GdN (Fm-3m) | r2SCAN+rVV10 | formation energy: -1.86 eV/atom [measured: formation enthalpy = -331 kJ/mol (rock salt)]
WC (tungsten carbide) (R3m, rhombohedral) | r2SCAN meta-GGA | formation energy: -0.05 eV/atom [measured: WC (α, P-6m2): formation enthalpy = -9.67 kcal/mol (298.15 K)]
Ruddlesden-Popper SrLa2Al2O7 | r2SCAN meta-GGA | formation energy: -3.51 eV/atom
YScO3 (yttrium scandate) (R3c, rhombohedral) | r2SCAN meta-GGA | formation energy: -3.83 eV/atom
Y2BiInTa2O12 (P2/c, monoclinic) | r2SCAN meta-GGA | formation energy: -2.80 eV/atom
V2W2Os (I4/mmm) | DFT (PBEsol) | formation energy: -0.17 eV/atom
Ta6C2N (P-31m, trigonal) | r2SCAN+rVV10 | formation energy: -0.83 eV/atom
VW5B3 (Cm, monoclinic) | r2SCAN meta-GGA | formation energy: -0.36 eV/atom
Ti3CN (P3m1, trigonal) | r2SCAN+rVV10 | formation energy: -1.27 eV/atom
YCuSn (P63/mmc) | r2SCAN+rVV10 | formation energy: -0.65 eV/atom
orthorhombic BeSiN2 (Pna21) | r2SCAN+rVV10 | formation energy: -1.45 eV/atom
normal spinel Mg2SnO4 (Fd-3m) | r2SCAN meta-GGA | formation energy: -2.47 eV/atom
Zr4W2GaB10 (P-6m2, hexagonal) | r2SCAN meta-GGA | formation energy: -0.78 eV/atom
Zr6Sn2O (Fm-3m, cubic) | r2SCAN meta-GGA | formation energy: -0.90 eV/atom
Zr13Be4B22 (P-6) | r2SCAN meta-GGA | formation energy: -0.95 eV/atom
ZnGa2GeP4 (P-42m) | r2SCAN meta-GGA | formation energy: -0.39 eV/atom
Ti5Re2B6 (Cmmm, orthorhombic) | r2SCAN meta-GGA | formation energy: -0.93 eV/atom
Ti3InB4 (P-6m2) | BEEF-vdW | formation energy: -0.83 eV/atom
Mn2Fe3Si (P6_3/mmc, hexagonal) | r2SCAN meta-GGA | formation energy: -0.12 eV/atom
Pd5InTe2 (I4/mmm, tetragonal) | r2SCAN meta-GGA | formation energy: -0.46 eV/atom
YPaC2 (I4_1/amd, tetragonal) | r2SCAN meta-GGA | formation energy: -0.57 eV/atom
MgTi2O4 (P41212) | r2SCAN meta-GGA | formation energy: -3.12 eV/atom
Hf6CoGe2 (P-62m, hexagonal) | r2SCAN meta-GGA | formation energy: -0.52 eV/atom
TiCrB3 (Cmcm, orthorhombic) | r2SCAN meta-GGA | formation energy: -0.79 eV/atom